crystal; symmetry; case; method; remark; result; observed
Al4BSb5; R3m; -; SevenNet-0 (machine-learned potential); -; lowest optical phonon at the zone centre (negative if imaginary) 31.03 cm⁻¹; -
Sc₂Br₄ICl; Cm; -; vdW-DF2; -; formation energy -2.0 eV/atom; -
tungsten molybdenum sulfide (W₂MoS₆); Cm; +2.4% equibiaxial strain in (001); r2SCAN+D3(BJ); -; "energy relative to the unstrained cell 8.995 meV/atom; mean in-plane stress, positive in tension 3.147 GPa"; -
Pt₃Se₄Te₂; C2/m; -; LDA (VWN); -; computed band gap 0.0 eV; -
Mg2Hg5S7; R3m; +1.5% shear strain between [0001] and [1-100]; PET-OMAD-S (machine-learned potential); -; lowest optical phonon at the zone centre (negative if imaginary) 15.00 cm⁻¹; -
Al₂Ga₂N₃As; P3m1; at 5 GPa; LDA; -; volume 13 Å³/atom; -
tantalum selenide (Ta₂Se); P4/nmm; ε = -2.4% along [110], all other strain components zero; LDA; -; density of states within about 0.2 eV of the Fermi level 0.676 states/eV per atom; -
cesium scandium telluride (CsScTe₂); P6₃/mmc; -; PBEsol; without LO-TO splitting; highest zone-center phonon frequency 241 cm-1; -
WC-type ruthenium monoboride; -; -1% equibiaxial strain in (10-10); SG4; -; "density of states within about 0.2 eV of the Fermi level 0.273 states/eV per atom; mean Fermi velocity 6.678 10⁵ m/s; energy relative to the unstrained cell 4.728 meV/atom; mean in-plane stress, positive in tension -7.576 GPa"; -
Cs-Rb-Cd-Bi compound CsRbCd₂Bi₂; P4mm; -; HSE06; -; lowest optical phonon at the zone centre (negative if imaginary) 13.66 cm⁻¹; -
magnesium gallium aluminum oxide (MgGaAlO₄); R3m; fixed MgInAlO₄ cell; evGW@r2SCAN; -; computed band gap 5.0 eV; -
Al4AsSb3; I-42m; -; PET-OMat-S (machine-learned potential); -; "elastic constant C44 39.66 GPa; highest zone-centre vibration of the computed cell 339.2 cm⁻¹; Poisson's ratio (Hill average) 0.255; Vickers hardness (empirical estimate) 4.618 GPa; longitudinal speed of sound in a polycrystal 4.817 km/s; transverse speed of sound in a polycrystal 2.764 km/s"; -
Cd₄Mg₂SeTe₅; P3m1; -; HSE06; -; computed band gap 1.5 eV; -
Ge₄S₇O; P1; -; HSE06; -; "longitudinal speed of sound in a polycrystal 3.752 km/s; transverse speed of sound in a polycrystal 2.354 km/s; elastic Debye temperature 268.9 K"; -
chromium nitride (Cr₄N); Cmmm; at 7.5 GPa; mBEEF; -; density of states within about 0.2 eV of the Fermi level 1.112 states/eV per atom; -
L12 Pd₃Fe; -; at 2.5 GPa; HSE06; -; "density of states within about 0.2 eV of the Fermi level 0.356 states/eV per atom; spin polarisation near the Fermi level -37.45 %; largest spin moment on one atom 3.837 μB"; Pd3Fe (Cu3Au type, Pm-3m) at ambient pressure: ordered moment = 2.72 μB (for Fe, ordered state)
Pt-Ag compound PtAg; P-6m2; -; r2SCAN; -; "elastic constant C13 113.1 GPa; elastic constant C33 273.7 GPa; elastic constant C44 32.99 GPa; Poisson's ratio (Hill average) 0.352; longitudinal speed of sound in a polycrystal 4.077 km/s; transverse speed of sound in a polycrystal 1.948 km/s"; -
AlSiP; P3m1; ε = -4.5% along [0001], all other strain components zero; DD-PBE0; -; computed band gap 1.2 eV; -
zinc mercury selenide (ZnHg₃Se₄); Amm2; -; LDA; -; volume 28 Å³/atom; -
zinc molybdenum oxide; P2/c; +1.5% strain applied along the [001] axis; HSE06+BSE; -; "binding energy of the lowest direct exciton 0.504 eV; energy of the lowest bright exciton 3.267 eV; refractive index at 589 nm with excitons 2.428"; -
Sn2HfS2Se4; P3m1; -; r2SCAN+D3(BJ); -; formation energy -0.9 eV/atom; -
TiLaBN; P4/nmm; fixed LaRuBN cell; r2SCAN+rVV10; -; density of states within about 0.2 eV of the Fermi level 0.759 states/eV per atom; -
SnZnSe2; Pmmn; -; LDA; doubtful; extinction coefficient at 589 nm 2.671; -
Al3PSb2; Pmm2; -; r2SCAN; -; formation energy -0.4 eV/atom; -